amorphous InGaZnO4 of low density (4.75 g/cm³), O atom (neighbours Ga at 1.80 Å (which has 3 O), Ga at 1.86 Å (4 O), Zn at 2.01 Å (4 O); 2.18 Å from the defect) at an O vacancy (charge +2; the missing O was bonded to 1 In, 1 Ga and 1 Zn; nearest metals Zn at 1.9 Å, In at 2.2 Å, Ga at 2.5 Å, Ga at 3.2 Å and Ga at 3.3 Å) | r²SCAN with half a core hole (remark: such values missed their lab check; a learned potential made the glass) | O K-edge absorption onset shift relative to the same atom without the defect 0.15 eV | O K-edge XANES centroid shift (same atom, with defect minus without) 0.03 eV